InSiO$_3$ (P$\bar{3}$1m, no. 162) / DFT (r2SCAN) / hole effective mass (harmonic mean over directions): 0.578 m₀
Ag2ZnSnS4 (Pmc21) / DFT (r2SCAN) / hole effective mass (harmonic mean over directions): 0.487 m₀